Calculated properties

Task: estimate the r2SCAN result for MgNi5 (space group Cmmm).
Answer: density of states within about 0.2 eV of the Fermi level 0.912 states/eV per atom, spin polarisation near the Fermi level -63.00 % and largest spin moment on one atom 0.655 μB

Q: What does SCAN+rVV10 give for ordered Cs0.5Na0.5Mg0.5Cd0.5Bi (space group Pmm2)?
A: The density of states within about 0.2 eV of the Fermi level is 0.064 states/eV per atom.

Q: What does r2SCAN give for Nb2Mo5 (space group I4/mmm) (-0.8% uniaxial strain along [110])?
A: The density of states within about 0.2 eV of the Fermi level is 0.507 states/eV per atom, the energy relative to the unstrained cell is 0.731 meV/atom and the uniaxial stress, positive in tension is -1.930 GPa.

Task: estimate the PBEsol result for V2CoGa (space group Immm).
Answer: density of states within about 0.2 eV of the Fermi level 0.888 states/eV per atom and mean Fermi velocity 2.523 10⁵ m/s

Task: estimate the optB88-vdW result for Ba2NiPtRu2Ge4 (space group P-4m2) (+2.25% biaxial strain in the (001) plane).
Answer: density of states within about 0.2 eV of the Fermi level 0.456 states/eV per atom

Task: estimate the HSEsol result for MgZrNi4 (space group F-43m).
Answer: density of states within about 0.2 eV of the Fermi level 0.398 states/eV per atom

Q: What does LDA give for Co4CdIn3 (space group P4/mmm)?
A: The density of states within about 0.2 eV of the Fermi level is 0.657 states/eV per atom.

Task: estimate the r2SCAN+rVV10 result for HfTi2N (space group Cmmm).
Answer: density of states within about 0.2 eV of the Fermi level 0.421 states/eV per atom and mean Fermi velocity 3.739 10⁵ m/s